rSCAN predicts that Ga2Al6P6BiSb in Cm (remark: doubtful: the average over energy may be far from the value at the Fermi level itself, and can even change the other way) has a density of states within about 0.4 eV of the Fermi energy of 0.077 states/eV per atom. DFT (LDA) predicts that Au<sub>3</sub>Zr<sub>5</sub> in P4/mmm, no. 123 has a V/N of 20 Å^3/atom. MACE-MPA-0+D3(BJ) (machine-learned potential) predicts that K<sub>2</sub>O<sub>8</sub>IBr in I-4m2, no. 119 has a lowest zone-centre optic mode frequency (negative when imaginary) of -89.49 cm-1. LDA+U predicts that MnF<sub>3</sub> in Pm-3m, no. 221 has a density of states within about 0.2 eV of the Fermi energy of 0.126 states/eV per atom, a spin polarization near E<sub>F</sub> of 100 % and a max. atomic spin moment m<sub>s</sub> of 3.856 μ_B. Measurements on MnF3 (monoclinic, C2/c) find an ordered moment of 4 μB (for Mn, 4.2 K). DFT-HSE06 predicts that Sn4Si3Ge in P3m1 (+0.75% biaxial strain in the (0001) plane) has a cell length a of 4.292 Å, a cell parameter along the c axis of 13.88 Å, a density of 4.737 g cm⁻³, a nearest-neighbor distance averaged over all atoms of 2.498 Å, a smallest first-neighbour distance of tin of 2.618 Å and a longest Sn–neighbour distance in the first coordination sphere of 2.846 Å. DFT-r2SCAN gives O3-CrLiO<sub>2</sub> (+0.8% uniaxial strain along [0001]) (remark: not the ground state) an average electron effective mass of 1.18 m₀. DFT-r2SCAN gives Sr<sub>6</sub>CSeCl<sub>6</sub> in P4/mmm, no. 123 a bulk modulus of 36 GPa. SCAN+rVV10 gives NiRh<sub>2</sub>Cs<sub>2</sub>S<sub>4</sub> in Cmcm, no. 63 (remark: doubtful: it includes the strain energy of another functional's geometry) a total-energy difference E − E(ordered Fmmm) of -10.54 meV per atom.